Computed values

| formula | system | method | remark | result |
|---|---|---|---|---|
| Al2O3(0001) (α phase, clean surface) | C atom (bonded to 2 C and F; one of 2 alike) of intact adsorbed hexafluorobutadiene, adsorbed at a surface density of 0.73 × 10¹⁴ per cm² | r2SCAN ΔSCF on r2SCAN+rVV10 geometries | not checked against measurements | core-level C 1s binding-energy shift (relative to C bonded to 2 C and F in gaseous C4F6) -2.04 eV; initial-state part of the C 1s shift (relative to C bonded to 2 C and F in gaseous C4F6) -0.50 eV; final-state (screening) part of the C 1s shift (relative to C bonded to 2 C and F in gaseous C4F6) -1.54 eV |
| aqueous cleavage of the Si-N bond of Si(NH2)2-NH in the ring Si(NH2)2NH(SiH2NH) (a cluster model of silicon nitride) by water | 3 additional explicit water molecules, pure water, associative mechanism | LC-ωPBE-D3(BJ)/SMD//B3LYP-D4 | this method missed its lab check | G(reactant complex) − G(separated reactants) at 25 °C 14.4 kJ/mol; ΔG‡(TS1) vs. separated reactants (Si–O formation + H transfer, 25 °C) 69.7 kJ/mol; ΔG(INT1, adduct) at 25 °C relative to separated reactants -23.5 kJ/mol; ΔG‡(TS2, H transfer) measured from the separated reactants at 25 °C -15.0 kJ/mol; free energy of intermediate 2 (an adduct) with respect to the isolated reactants at 25 °C -22.9 kJ/mol; Gibbs free energy of the product complex relative to the separated reactants at 25 °C -103.7 kJ/mol |
| gas-phase DEA reaction e⁻ + CdI → Cd + I⁻ | - | CCSD(T)//ωB97X-D3(BJ) | not checked against measurements | thermodynamic threshold (T = 0 K) -2.08 eV |
| an isolated pair of neutral Cl and I atoms | lowest electronic state found, head-on collision, by centre-of-mass energy | scalar-relativistic PBE0 | not checked against measurements | closest-approach distance at 1 eV 1.859 Å; closest-approach distance at 3 eV 1.781 Å; closest-approach distance at 10 eV 1.621 Å; closest-approach distance at 30 eV 1.411 Å; closest-approach distance at 100 eV 1.128 Å; closest-approach distance at 300 eV 0.846 Å |
| overall reaction Ru(CH2CHCHCH2)(CO)3(g) + 11 O3(g) → Ru(s) + 7 CO2(g) + 3 H2(g) + 11 O2(g) | - | rev-vdW-DF2 | this method missed its lab check, putting depositions too far uphill | reaction energy from total electronic energies -37.49 eV; ΔG at 200 °C with each gas at 1 bar -43.37 eV; ΔG at 300 °C with each gas at 1 bar -44.53 eV; ΔG at 400 °C with each gas at 1 bar -45.68 eV |
| Pt substituting for one Ni atom at a depth of 0.2 Å in Al/Ni-terminated NiAl(110) | - | rev-vdW-DF2 | - | Pt height above the topmost atoms of the clean surface -0.08 Å; off-site displacement of Pt 0.12 Å; shortest Pt–Al distance 2.52 Å; shortest Pt–Ni distance 2.90 Å; q_Bader(Pt) -2.47 e; largest atomic displacement in the host lattice 0.07 Å |
| splitting of the silicon–nitrogen bond of Si(OH)2-NH in the Si(OH)2NH(SiH2NH)3 ring, a molecular model of silicon nitride, on reaction with HF in water | microsolvated by 3 extra waters, 1 mol/L etchant, associative route | ωB97M-V/SMD//B3LYP-D4 | this method missed its lab check; ωB97M-V's Si-N barriers are far below those from measured etch rates | Gibbs free energy barrier at 25 °C (largest rise from the reactants or any preceding minimum) 45.0 kJ/mol; common logarithm of the transition-state theory (TST) rate per bond per second in 1 molar etchant at 25 °C 4.9; log10 of the dilute-limit bimolecular TST rate constant per bond in M⁻¹ s⁻¹ at 25 °C 4.9 |
| InGaZnO4 in the amorphous phase | O atom (bonded to 2 In and 1 Ga; 3.76 Å from the defect) at an O vacancy (charge +2; the missing O was bonded to 2 In and 2 Zn; nearest metals Zn at 2.2 Å, In at 2.4 Å, In at 2.4 Å, Ga at 3.0 Å and Zn at 3.5 Å) | DFT (r2SCAN) | such values missed their lab check; a learned potential made the glass; includes a lasting rearrangement of the glass | nuclear quadrupole coupling constant C_Q of ¹⁷O 4.78 MHz; asymmetry ηQ of the quadrupole coupling tensor 0.43 |